First-principles data

GGA-PBEsol run on barium ruthenium trioxide (BaRuO3) (space group P21/m, #11) finished: ΘD (elastic) = 409.4 K
HSE run on ScBiS2 (space group C2/c) finished: computed electronic band gap = 0.00 eV
PET-OMAD-S (machine-learned potential) run on As4 Hg1 Mg1 Si2 (space group Aem2, #39) finished: transverse elastic wave velocity in the polycrystal = 2.249 km s⁻¹, ΘD (elastic) = 260.8 K
PET-OMat-S (machine-learned potential) run on Ag1 Cu2 Ga1 (space group P4/mmm, #123), on the lattice of AuCu2Ag finished: bulk modulus K = 86 GPa
GGA-PBEsol run on Al1 Cr1 Ga1 In1 O6 (space group R3, #146), spins parallel finished: magnetization M = 0.30 Bohr magnetons per atom
PBEsol+SOC run on C2 Li1 Mn1 O6 (space group R-3, #148) finished: mean density of states in a window of roughly ±0.2 eV centred on EF = 0.536 states/eV per atom, highest spin magnetic moment among all atomic sites = 3.688 Bohr magnetons, largest magnitude of the atomic orbital moment μL = 0.016 Bohr magnetons
r2SCAN+D3(BJ)-ATM run on Ag2 Li1 Rb1 Se2 (space group C2/m, #12) finished: computed electronic band gap = 2.29 eV
MS-B86bl run on Co3 Rh1 (space group Imm2, #44) finished: mean density of states in a window of roughly ±0.2 eV centred on EF = 0.880 states/eV per atom, avg. Fermi velocity vF = 3.307 10⁵ m/s, near-EF spin polarization = -46.09 %, highest spin magnetic moment among all atomic sites = 1.875 Bohr magnetons
HSE run on cesium uranyl tetrachloride (Cs2UO2Cl4) (space group C2/m, #12) finished: computed electronic band gap = 4.26 eV
GGA-PBEsol run on La2Ni4ZnGa3 (space group P-4m2) finished: mean density of states in a window of roughly ±0.2 eV centred on EF = 0.790 states/eV per atom
r²SCAN run on Ag7 Mo1 (space group I4/mmm, #139) (remark: not the ground state) finished: formation enthalpy = 0.34 eV atom⁻¹
HSE run on Na1 O8 Sc1 W2 (space group P-3m1, #164), on the lattice of NaAlW2O8 finished: average nearest-neighbor distance ⟨dNN⟩ = 1.837 Å, mean bond length between the Sc site and its 6 nearest neighbours = 2.041 Å